Calculations on anticotunnite Cs₂Se with r²SCAN+rVV10 shifted to the HSE06 gap yield an energy at which direct absorption first reaches 1 per micrometre of 3.28 eV, a theoretical optical absorption onset relative to Eg of 0.37 eV, an energy at which direct absorption first reaches 10 per micrometre of 3.83 eV, a coefficient of direct absorption for 589 nm light of 0.00 per μm and an ideal solar conversion efficiency of a 0.5 micron thick PV cell without phonon-assisted absorption of 2.5 %.

With r²SCAN, we obtain for Ca2RuGe2 (C2/m) a real part of the relative permittivity at 633 nm of 2.8 and an imaginary part of the relative permittivity at 633 nm of 13.

Calculations on rhombohedral La₈Ge₃PTe₄ (R-3m) with r²SCAN+rVV10 yield an absorption cross section per particle volume (C_abs/V) for a small sphere immersed in water, 400 to 700 nm of 12 μm²/μm³ and an absorption cross section per particle volume (C_abs/V) for a small sphere immersed in water, 700 to 1350 nm of 5.9 μm²/μm³.

With r²SCAN+rVV10, we obtain for rhombohedral Y₈BTe₃Se₃ (R-3m) an absorption cross section per particle volume (C_abs/V) for a small sphere immersed in water, 400 to 700 nm of 23 μm²/μm³ and an absorption cross section per particle volume (C_abs/V) for a small sphere immersed in water, 700 to 1350 nm of 11 μm²/μm³.

Calculations on monoclinic Rb₂KCeBr₆ (P2₁/c) with r²SCAN+U shifted to the HSE06 gap yield an energy at which direct absorption first reaches 1 per micrometre of 6.29 eV, a theoretical optical absorption onset relative to Eg of 1.44 eV, an energy at which direct absorption first reaches 10 per micrometre of 6.45 eV, a coefficient of direct absorption for 589 nm light of 0.00 per μm and an ideal solar conversion efficiency of a 0.5 micron thick PV cell without phonon-assisted absorption of 0.0 %.

Calculations on monoclinic HgPuO₄ (P2₁/c) with r²SCAN+U yield a VBM offset between the two spin channels of 0.06 eV and an opposite-spin conduction band edge above the CBM of 0.70 eV.

With r²SCAN, we obtain for orthorhombic Ag₆ZnSn (Amm2) a cell volume per atom of 17.7 Å³ per atom.

With r²SCAN, we obtain for Y2MnGa6 (Fm-3m) (remark: metallic, and in good metals electrons carry most of the heat) a K/μ of 1.87, a longitudinal wave velocity of 4.67 km s⁻¹, a transverse sound velocity of 2.61 km s⁻¹, an average elastic wave velocity vm of 2.91 km s⁻¹, a TD of 327 K and a minimum lattice thermal conductivity of 0.79 W m⁻¹ K⁻¹.